Simulation summary

Task: estimate the SevenNet-l3i5 (machine-learned potential) result for Be substituting for Co in Co [Fm-3m] (1 in 27).
Answer: ΔE_sub -0.5 eV

Task: estimate the HSE06 result for a Zn-on-Au substitution in AuBa [Pnma, #62] (1/16 substitution).
Answer: ΔE_sub 1.0 eV

Task: estimate the SevenNet-l3i5 (machine-learned potential) result for Mg substituting for In (site 2 of 5) in In5GaP3As3 [Pm] (1 in 10).
Answer: ΔE_sub -0.6 eV

Q: What does MACE-MPA-0 (machine-learned potential) give for a Ga-on-Zn substitution in N₄Ta₂Zn [I4₁/amd, #141] (1/4 substitution)?
A: The ΔE_sub is -0.6 eV.

Task: estimate the PBEsol result for a Bi-on-Sb substitution in Rh₅Sb₄Sr₂ [Fmmm, #69] (1/12 substitution).
Answer: ΔE_sub 0.8 eV

Q: What does rMS-RPBEl give for an Al-on-Sn substitution (4-fold site) in Ir₂MgSn₂ [P2/c, #13] (1/12 substitution) (remark: doubtful: it includes the strain energy of another functional's geometry)?
A: The ΔE_sub is -0.5 eV.

Q: What does rev-vdW-DF2 give for a Cd-on-Mo substitution in A15 IrMo₃ (1/24 substitution) (remark: doubtful: it includes the strain energy of another functional's geometry)?
A: The ΔE_sub is 1.5 eV.

Q: What does r2SCAN give for Hg substituting for Al in Ca3Al3Si2NbO14 [P321] (1 in 6)?
A: The ΔE_sub is 9.7 eV.

Task: estimate the LDA result for an Y-on-Zr substitution in HfMg₂N₄Zr [P2/m, #10] (1/4 substitution) (remark: doubtful: it includes the strain energy of another functional's geometry).
Answer: ΔE_sub 2.2 eV

Task: estimate the PBEsol result for Ta substituting for Pd in Pd2In3 [P-3m1] (1 in 12) (remark: doubtful).
Answer: ΔE_sub 2.9 eV

Task: estimate the LDA result for Zr substituting for Ti in BaTiS4 [C2/c] (1 in 8) (remark: doubtful: it includes the strain energy of another functional's geometry).
Answer: ΔE_sub -0.4 eV

Q: What does r²SCAN+rVV10 give for an O-on-P substitution in CaCu₄P₂ [R3̄m, #166] (1/8 substitution)?
A: The ΔE_sub is -1.1 eV.

Q: What does TM give for a W-on-Ta substitution in Pd₃Ta₂ [I4/mmm, #139] (1/10 substitution) (remark: doubtful: it includes the strain energy of another functional's geometry)?
A: The ΔE_sub is 0.6 eV.

Q: What does HSE06 give for a S-on-P substitution (site 2 of 3) in GaIn₅P₆ [P1, #1] (1/18 substitution) (remark: doubtful: it includes the strain energy of another functional's geometry)?
A: The ΔE_sub is 0.6 eV.

Task: estimate the r2SCAN result for an Al-on-Ga substitution (next to 3 As and 1 P) in As₃Ga₇P₄ [Imm2, #44] (1/14 substitution).
Answer: ΔE_sub -0.3 eV

Q: What does SevenNet-l3i5 (machine-learned potential) give for an Al-on-Pb substitution in Cl₆CsInPb [P312, #149] (1/6 substitution)?
A: The ΔE_sub is -1.3 eV.

Q: What does r2SCAN give for Bi substituting for Pb in SrPb2Te3 [C2/m] (1 in 10) (remark: doubtful)?
A: The ΔE_sub is 1.4 eV.

Q: What does r2SCAN give for Ge substituting for In (next to 1 N) in In3AlN2As2 [Cm] (1 in 12)?
A: The ΔE_sub is -0.1 eV.

Task: estimate the LDA result for a Ni-on-Cu substitution in Cu₄GaLa [F4̄3m, #216] (1/16 substitution) (remark: doubtful: it includes the strain energy of another functional's geometry).
Answer: ΔE_sub -0.1 eV

Q: What does PET-MAD-S 1.6 (machine-learned potential) give for In substituting for Zn (next to 8 Ca) in Ca6AuZn5 [C2/m] (1 in 15)?
A: The ΔE_sub is -0.6 eV.

Q: What does PET-OMat-S (machine-learned potential) give for a Nb-on-Sc substitution (8-fold site) in Sc₅Si₃ [P6₃/mcm, #193] (1/30 substitution)?
A: The ΔE_sub is 0.4 eV.

Task: estimate the BEEF-vdW result for a Pt-on-Ni substitution in Ni₄P₄Ti₅ [P1̄, #2] (1/8 substitution) (remark: doubtful: it includes the strain energy of another functional's geometry).
Answer: ΔE_sub 0.4 eV

Task: estimate the HSE06 result for a Co-on-Rh substitution in Ir₃Rh₂ [I4/mmm, #139] (1/10 substitution).
Answer: ΔE_sub -0.4 eV

Task: estimate the r2SCAN result for a P-on-S substitution in InS₂Sc [P6₃/mmc, #194] (1/16 substitution) (remark: doubtful: the cells may differ in a second way, such as a distortion that only some of them made, so their differences needn't come from the stated change).
Answer: ΔE_sub 2.1 eV

Q: What does r2SCAN give for an As-on-Si substitution (3-fold site) in Hf₃Ni₂Si₄ [C2/m, #12] (1/12 substitution)?
A: The ΔE_sub is 0.8 eV.

Task: estimate the r2SCAN result for a Zn-on-Cu substitution in Ag₂CoCu [Pmm2, #25] (1/8 substitution) (remark: doubtful: the cells may be in different spin or electronic states, so their differences needn't come from the stated change).
Answer: ΔE_sub -1.0 eV

Q: What does r2SCAN give for a Cl-on-O substitution (site 2 of 4) in CaO₆Ru₂Sr [Amm2, #38] (1/18 substitution)?
A: The ΔE_sub is 2.7 eV.

Task: estimate the MS-PBEl result for a Sr-on-Na substitution in double perovskite LaMgNaO₆W [C2/m, #12] (1/4 substitution) (remark: doubtful: it includes the strain energy of another functional's geometry).
Answer: ΔE_sub -1.0 eV

Task: estimate the rev-vdW-DF2 result for a N-on-C substitution (site 6 of 6) in C₆NbSi₃Ta₂ [P3m1, #156] (1/24 substitution) (remark: doubtful: it includes the strain energy of another functional's geometry).
Answer: ΔE_sub -1.5 eV

Q: What does r2SCAN give for a Hf-on-Zn substitution (site 2 of 2) in 4H-SZn (1/16 substitution)?
A: The ΔE_sub is 1.8 eV.

Q: What does HSE06 give for a K-on-Ba substitution in Ba₂CeO₆Pt [Fm3̄m, #225] (1/6 substitution) (remark: doubtful: it includes the strain energy of another functional's geometry)?
A: The ΔE_sub is 4.6 eV.

Q: What does optB88-vdW give for Sr substituting for Cs in Cs2PdH2 [I4/mmm] (1 in 10) (remark: doubtful: it includes the strain energy of another functional's geometry)?
A: The ΔE_sub is -0.2 eV.